We ran r2SCAN meta-GGA on VNiB (Cmcm, No. 63) and found that its magnetic moment per atom is 0.00 Bohr magnetons per atom.
When RbLiSe (P4/nmm, No. 129) is calculated with AFQMC on cohesion (with the RPA's size correction), the atomisation energy per atom calculated with AFQMC is 3.09 eV/atom and the correlation share of E_coh is 34 %.
Experimentally, CdGa2S4 (I-4) has a band gap of 3.58 eV (reflection spectra). When cadmium thiogallate (CdGa₂S₄) is calculated with DD-RSH-CAM with spin-orbit coupling, the computed band-gap energy is 3.89 eV.
In experiments on Ti2O3 (corundum), the band gap is 0.1 eV (approximate, low-temperature semiconducting phase). When titanium sesquioxide (C2/c, No. 15) is calculated with HSE06 hybrid DFT, the electronic band gap at the HSE06 level is 1.90 eV.
When K₂Fe₂MoO₅ (C2, No. 5) is calculated with r2SCAN+U, the magnetic moment per atom is 0.50 Bohr magnetons per atom.
When yttrium sesquitelluride (C2/m, No. 12) is calculated with r2SCAN+rVV10, the cell volume per atom is 34.9 Å3/atom.
We ran r2SCAN+U on GeVO4 (Pmmm) and found that its density ρ is 5.43 g/cm³ and its energy relative to competing phases is 11 meV atom⁻¹.
We ran HSE06 hybrid DFT on B2 silver(I) chloride and found that its magnetic moment per atom is 0.00 Bohr magnetons per atom.
When sodium antimony disulfide (Pc, No. 7) (gap: HSE06, wavelength: 589, thickness: 500) is calculated with an independent-particle absorption spectrum (r2SCAN, shifted to HSE06's gap), the computed energy of the absorption threshold above the fundamental gap is 0.18 eV, the polarization anisotropy of the absorption onset is 0.59 eV, the absorption coefficient at 589 nm is 14.06 per μm, the maximum theoretical power conversion efficiency (PCE) of a solar absorber layer 500 nm thick is 27.9 %, the refractive index at 589 nm is 3.39 and the optical anisotropy Δn (589 nm) is 0.854.
We ran PBE0 on rubidium hexafluorobromate(V) (Fm-3m, No. 225) and found that its computed Eg (direct) is 6.22 eV, its density ρ is 2.23 g/cm³ and its energy relative to competing phases is 7 meV atom⁻¹.
We ran HSE06 hybrid DFT on dicesium molybdate (C2/m, No. 12) and found that its magnetic moment per atom is 0.00 Bohr magnetons per atom.
We ran r2SCAN+rVV10 on Pd₂Se₃S (P-3m1, No. 164) and found that its density ρ is 6.90 g/cm³, its energy relative to competing phases is 25 meV atom⁻¹, its cohesive energy Ec is 3.65 eV/atom and its Fermi-level density of states is 0.36 per eV per atom.
When Mg(BF₄)I (C2/c, No. 15) is calculated with r2SCAN meta-GGA, the cell volume per atom is 17.0 Å3/atom.
When HgCdAsBr (P2/m, No. 10) is calculated with HISS, the computed Eg (HISS) is 1.97 eV and the computed difference between the lowest direct and fundamental band gaps (E_dir − Eg) in HISS is 0.21 eV.
We ran r2SCAN+rVV10 on Na₂CdSe₂ (I-42d, No. 122) and found that its computed band-gap energy is 1.84 eV.
When La₈(CN₂)₁₁I₂ (Imm2, No. 44) is calculated with r2SCAN+rVV10, the shear elastic modulus is 31 GPa and the Young's modulus (Y) is 83 GPa.